Simulation summary

Task: estimate the r2SCAN on r2SCAN+rVV10 geometries result for an O atom (in C5MoO5; bonded to C; O-C 1.16 Å; one of 3 alike) of reacted Mo(CO)6 (split into C5MoO5 (on Pt) and CO (on Pt)) on bare Pt(111) slab (surface concentration Γ = 0.94 nm⁻²) (remark: other products may be lower).
Answer: Bader atomic charge q(O) in the electronic ground state -1.12 e, Bader charge on core-ionised O, counting the hole's positive charge -0.73 e, adsorbate's uptake of Bader electrons in response to core ionisation (overstates the charge transfer) 0.85 and highest minus lowest initial-state O 1s core-level shift (CLS) among like atoms 0.06 eV

Task: estimate the r2SCAN ΔSCF result for Na on Sn's site next to interstitial H in alpha-SnO [P4/nmm] (charge 0, atom: Na with 4 O at 2.23 to 2.44 Å and 1 H at 2.34 Å, part of the defect) (remark: such values missed their lab check, which had only other elements).
Answer: Na 1s binding energy minus that of sodium substituting for tin in charge state -1 0.30 eV, initial-state contribution to the Na 1s core-level shift relative to substitutional Na on the Sn site in charge state -1 0.31 eV and final-state contribution to the Na 1s core-level shift relative to Na on the Sn site in charge state -1 -0.01 eV

Q: What does DFT (r2SCAN) give for a Ga atom (bonded to 6 O; 3.73 Å from the defect) at an O vacancy holding one H (charge +1; as H on metal; the missing O was bonded to 2 In and 1 Ga; nearest metals Ga at 1.9 Å, In at 2.7 Å, Ga at 3.0 Å, Ga at 3.2 Å and In at 3.2 Å) in amorphous In-Ga oxide (In:Ga = 1:2) (remark: such values missed their lab check; a learned potential made the glass)?
A: The C_Q(⁷¹Ga) is 15.3 MHz and the η<sub>Q</sub> is 0.19.

Task: estimate the HSE06 on r2SCAN geometries result for a Zn atom (bonded to 4 O; to 5 O without the defect; 2.39 Å from the defect) at an O vacancy (charge +2; the missing O was bonded to 2 Ga and 1 Zn; nearest metals Ga at 2.3 Å, Zn at 2.4 Å, Ga at 2.6 Å, Ga at 3.5 Å and Ga at 3.6 Å) in In-Ga-Zn oxide (amorphous, 1:4:1 metal atomic ratio) (remark: such values missed their lab check; a learned potential made the glass).
Answer: C_Q(⁶⁷Zn) 33.2 MHz

Q: What does DFT (r2SCAN) give for an H atom (neighbours Zn at 1.62 Å (which has 3 O), Zn at 1.92 Å (4 O); nearest O at 2.50 and 2.64 Å) at an O vacancy with one H 2.4 Å away (charge 0; as H on metal; the missing O was bonded to 1 Ga and 2 Zn; the metals nearest to the vacant site are Zn at 1.6 Å, Ga at 1.8 Å, Ga at 2.7 Å, Zn at 2.9 Å and Zn at 3.4 Å) in In-Ga-Zn oxide (amorphous, 1:3:6 metal atomic ratio) (remark: not checked against measurements; a learned potential made the glass; this form is never the stable one in HSE06)?
A: The A<sub>iso</sub>(¹H) is 40.1 MHz, the ¹H hyperfine interaction along the principal axis of weakest coupling is 37.5 MHz, the ¹H hyperfine coupling tensor principal component (intermediate in magnitude) is 38.2 MHz and the largest-magnitude principal value of the ¹H hyperfine tensor is 44.5 MHz.

Q: What does PBEsol on HSE06 geometries give for W on Ge's site in diamond-cubic Ge [Fd-3m] (at the measured lattice, charge -1, spin 1/2, about D2d symmetry, nucleus: Ge with 1 W at 2.45 Å and 3 Ge at 2.45 to 2.46 Å, 2.45 Å from the atom with the most spin, mean of 4 alike)?
A: The ∫(ρ↑ − ρ↓) dV over the atom's Voronoi cell is 0.017 electrons.

Task: estimate the hybrid DFT (HSE06) result for niobium at the magnesium position in ordered Mg<sub>0.25</sub>Zn<sub>0.75</sub>Se [P-43m] (ordered phase of the alloy) (remark: less sure for a partly filled d or f shell; the host's gap may be too narrow).
Answer: (2+/+) double donor level above the valence band 0.63 eV, (2+/+) double donor level below the conduction band 2.01 eV, (+/0) donor level above the valence band 2.42 eV and donor ionization energy (+/0) 0.22 eV

Q: What does hybrid DFT (HSE06) give for an O dangling bond (backed by one Si) with added F near the interface of SiO2 on the polar faces of 4H-SiC (depth 3.3 Å in a-SiO<sub>2</sub> from interface 1, on Si-face 4H-SiC (0001)) (remark: one site in one model; the passivant doesn't stay bonded at the defect; the defect moves or rebonds away from this site; its depth differs with its charge)?
A: The M<sub>tot</sub> (spin) for charge state -1 is 1 μ_B, the F–Si bond length, the shortest bond of the F atom, in charge state -1 is 1.582 angstrom, the IAO charge of the F atom, charge state -1 is -0.51 e and the highest Hirshfeld atomic spin density, on C, q = -1 is 0.65 μ_B.